Simulation summary

Calculations on MgTi2O5 (magnesium dititanate) in Cmc2_1, orthorhombic with SevenNet-l3i5 (machine-learned potential) yield a total-energy difference E − E_Cmcm of 21.96 meV/atom.